r2SCAN+rVV10 gives Fr3RbSe2 (P-4m2) a mean Bader basin volume (Fr) of 45.9 Å³, a mean Bader basin volume (Rb) of 32.3 Å³ and a mean Bader basin volume (Se) of 50.8 Å³.
r2SCAN+rVV10 predicts that 1T-GeI2 has a bulk modulus of 18 GPa.
r2SCAN+rVV10 gives Rb4GaBr5 (I4) an electron density of states mass of 5.6 m_e, an effective density of conduction states at 300 K of 3.3e+20 per cm³, a distance to the next conduction band of 0.33 eV, a hole mass of 1.9 m_e, a hole density of states mass of 5.3 m_e and an effective density of valence states at 300 K of 3.1e+20 per cm³.
DFT (r2SCAN) predicts that TaVSi (P-62m) has a states at the Fermi level per eV per atom of its element (Ta 5d) of 0.24, a states at the Fermi level per eV per atom of its element (V 3d) of 0.38 and a states at the Fermi level per eV per atom of its element (Si 3p) of 0.071.
DFT (r2SCAN) predicts that La8MgCo4 (C2/m) has a field gradient Vzz (Mg) of -0.61 ×10²¹ V/m², a field gradient's asymmetry (Mg) of 0.33, a quadrupole coupling size (Mg) of 2.91 MHz and a highest NQR line (Mg) of 0.856 MHz.
DFT (r2SCAN) predicts that Mn6AlP4 (P-6m2) has a field gradient Vzz (Al) of 0.43 ×10²¹ V/m², a field gradient's asymmetry (Al) of 0.76, a quadrupole coupling size (Al) of 1.54 MHz and a highest NQR line (Al) of 0.424 MHz.
r2SCAN+rVV10 gives InSiSe3 (P-31m) a bulk modulus of 33 GPa.
DFT (r2SCAN) predicts that Nb2AuGa3 (P63/mmc) has a colour CIELAB (L*) of 78, a colour CIELAB (a*) of -2, a colour CIELAB (b*) of 4 and a colour CIELAB (C*) of 4.
r2SCAN+rVV10 predicts that Y6RhAs2 (P-62m) has a resistivity times mean free path along worst axis of 76.8 ×10⁻¹⁶ Ω m² and a spin polarisation of current of 38 %.
DFT (r2SCAN) predicts that Sc3ZrCu4 (P4/mmm) has a mean Bader basin volume (Sc) of 11.6 Å³, a mean Bader basin volume (Zr) of 16.0 Å³ and a mean Bader basin volume (Cu) of 21.4 Å³.
r2SCAN+rVV10 gives C14H14O4 (P-1) a nearest neighbours (H–O) of 0.98 Å, a nearest neighbours (C–H) of 1.08 Å, a nearest neighbours (C–O) of 1.27 Å and a nearest neighbours (C–C) of 1.37 Å.
DFT (r2SCAN) gives Sc2HfNbN4 (P2/m) a bulk modulus of 255 GPa.
DFT (r2SCAN) gives Ti5Co4Zn (P4/mmm) a plasma frequency of 2.57 eV, a rms Fermi velocity of 2.32 ×10⁵ m/s, a resistivity times mean free path of 20.9 ×10⁻¹⁶ Ω m², a lowest plasma frequency of 0.61 eV, a highest plasma frequency of 3.12 eV and a resistivity times mean free path along best axis of 14.5 ×10⁻¹⁶ Ω m².
DFT (r2SCAN) gives Y4IrSe2S (Imma) an interband ε2 (0.5 eV) of 43, an interband ε2 (0.75 eV) of 22, an interband ε2 (1 eV) of 7.4, an interband ε2 (1.25 eV) of 4.9, an interband ε2 (1.5 eV) of 4.1 and an interband ε2 (2 eV) of 2.5.
DFT (r2SCAN) gives Cs2ZnOs(CN)6 (Fm-3m) a bulk over shear modulus of 6.34, a longitudinal sound speed of 4.54 km/s, a transverse sound speed of 1.64 km/s, a mean sound speed of 1.86 km/s, a Debye temperature of 209 K and a minimum lattice thermal conductivity of 0.62 W/(m K).
DFT (r2SCAN) gives Ba6ZnAl (I4/mmm) a field gradient Vzz (Zn) of -0.24 ×10²¹ V/m², a field gradient's asymmetry (Zn) of 0.00, a quadrupole coupling size (Zn) of 0.707 MHz, a highest NQR line (Zn) of 0.212 MHz, a field gradient Vzz (Al) of 0.38 ×10²¹ V/m² and a field gradient's asymmetry (Al) of 0.00.